compound, space group, theory, E_f [eV per atom]
rhombohedral Ca2RuZn3 intermetallic, R-3m, r2SCAN meta-GGA, -0.26
B2 AuMg, -, OFR2, -0.57